orthorhombic Hf0.5Zr0.5O2(100)/amorphous SiO2 stack, Zr atom (bonded to 6 O at 2.04 to 2.30 Å and 1 Si at 2.76 Å; 2.1 Å from the defect's centre; 1.3 Å into the orthorhombic Hf0.5Zr0.5O2 from the interface) at an O vacancy (charge -2; 0.4 Å into the orthorhombic Hf0.5Zr0.5O2 from the interface) in a stack by DFT-HSE06 (remark: one small model of the interface; the alloy is an ordered stand-in) => intrinsic-atomic-orbital (IAO) charge of Zr (ground state) 1.43 e